First-principles data

When rhombohedral Cu5Mo (space group R-3c, rhombohedral) (-1.5% (0001) biaxial strain) is calculated with PBEsol, the DOS within ~0.4 eV of E_F is 0.740 states/eV per atom, the strain energy per atom is 6.351 meV/atom and the average in-plane stress (tensile positive) is -5.955 GPa.
When Heusler MnNi2Ge (space group Fm-3m) is calculated with PBEsol, the net magnetization is 0.96 Bohr magnetons per atom.
When MAB phase AlB2Mo2 is calculated with PBEsol, the atomic volume is 10.9 Å^3/atom.
We ran PBE on trigonal CN2VZr2 (space group P3m1, trigonal) (lattice parameters set to HfZr2CN2 values) and found that its DOS within ~0.2 eV of E_F is 0.490 states/eV per atom, its Drude ħω_p (rms average over x, y and z) is 3.831 eV, its in-plane Drude plasma frequency is 4.246 eV, its bare c-axis plasma frequency ω_p,c is 2.823 eV, its direction-averaged resistivity scaling figure of merit (ρ_0λ) is 12.54 10⁻¹⁶ Ω m² and its basal-plane resistivity scaling figure of merit (ρ_0λ) is 10.15 10⁻¹⁶ Ω m².
We ran rVV10 on α-quartz SiO2 (space group P3121) and found that its energy relative to the P3221 phase is 0.00 meV/atom.
We ran MACE-MPA-0 (machine-learned potential) on monoclinic Ge4SiSn (space group P2_1, monoclinic) (remark: without LO-TO splitting) and found that its highest optical phonon frequency at Γ is 316 cm-1.
When orthorhombic GeMoSi7W3 (space group Amm2, orthorhombic) (-3% (010) biaxial strain) is calculated with PET-OMat-S (machine-learned potential), the atomic volume is 13.3 Å^3/atom.
We ran PBEsol on rhombohedral Al4As2PSb (space group R3m, rhombohedral) and found that its average electron effective mass is 0.33 m_e.
When orthorhombic Cd2Cl3Hg2I5 (space group Pmm2, orthorhombic) (+1% (001) biaxial strain) is calculated with PBE+D3(BJ), the average electron effective mass is 0.25 m_e.
When orthorhombic TaTi (space group Cmmm, orthorhombic) (uniaxial [100] strain of +3%) is calculated with MACE-MPA-0 (machine-learned potential), the atomic volume is 17.7 Å^3/atom.
We ran PET-OMat-S (machine-learned potential) on rhombohedral Sb (space group R-3m) (-2.25% biaxial strain in the (10-10) plane) and found that its strain energy per atom is 5.252 meV/atom and its average in-plane stress (tensile positive) is -1.282 GPa.
We ran PBE+D3(BJ) on orthorhombic Te2W (space group Pmn2_1, orthorhombic) (+0.75% shear, axes [010] and [100]) and found that its average nearest-neighbor distance ⟨d_NN⟩ is 2.744 Å, its shortest Te–neighbor distance in the first coordination shell is 2.712 Å and its distance from Te to its farthest first-shell neighbor is 2.814 Å.